Computed values

| crystal | system | method | remark | result |
|---|---|---|---|---|
| gaseous Ir(NMe2) | name: (dimethylamido)iridium | ωB97M-V//ωB97X-D3(BJ) | - | Ir 6s share of the orbital emptied by vertical ionization 59 %; Ir 5d share of the orbital emptied by vertical ionization 37 %; root-mean-square radius of the orbital emptied by vertical ionization 1.6 Å |
| gaseous Ir(NH3) | name: ammineiridium | ωB97M-V//ωB97X-D3(BJ) | - | Ir 6s share of the orbital emptied by vertical ionization 62 %; Ir 5d share of the orbital emptied by vertical ionization 34 %; root-mean-square radius of the orbital emptied by vertical ionization 1.7 Å |
| gaseous Ir(CNMe) | name: (methyl isocyanide)iridium | ωB97M-V//ωB97X-D3(BJ) | - | Ir 6s share of the orbital emptied by vertical ionization 53 %; Ir 5d share of the orbital emptied by vertical ionization 43 %; root-mean-square radius of the orbital emptied by vertical ionization 1.5 Å |
| gaseous IrF(NH2) | name: amidofluoroiridium | ωB97M-V//ωB97X-D3(BJ) | a ground state's spin is unsure | Ir 6s share of the orbital emptied by vertical ionization 48 %; Ir 5d share of the orbital emptied by vertical ionization 44 %; N 2p share of the orbital emptied by vertical ionization 4 %; root-mean-square radius of the orbital emptied by vertical ionization 1.4 Å |